At the r2SCAN level, the (100) surface of Zr2PtSi2Ge (space group Pmn2_1) (6.0 Å film) shows an E_surf of 1.59 J/m2.
According to r²SCAN+rVV10, the (010) surface of Zn2HfO4 (space group Pbam) (4.8 Å film) (remark: doubtful: it includes the strain energy of another functional's geometry) has an E_surf of 0.74 J/m2.
According to r²SCAN+rVV10, the (110) surface of NbVRu2 (space group P4/mmm) (8.2 Å film) has a calculated band gap of 0.00 eV.
At the rev-vdW-DF2 level, CdHg3O4 (space group Pm) shows a conduction-band effective mass of 1.07 m₀.
At the r²SCAN+SOC level, a neutral Rh vacancy in SrRh2SiGe (space group I4mm) (25-atom cell, from the pure elements) shows a formation energy of 2.43 eV.
At the optB88-vdW level, the (11-20) surface of PdCu2Sn2 (space group P-6m2) (6.6 Å film) shows an electronic DOS in a window of about ±0.2 eV centered on the Fermi energy of 0.482 states/eV per atom.
According to HSE06, neutral vanadium on the Ac site in AcZn2VN4 (space group I-42m) (32-atom cell, from the pure elements) (remark: doubtful: it includes the strain energy of another functional's geometry) has a formation energy of 2.34 eV.
According to PET-MAD-S 1.6 (machine-learned potential), the (11-20) surface of Ti4SbN2S (space group P-6m2) (7.9 Å film) has an E_surf of 1.58 J/m2.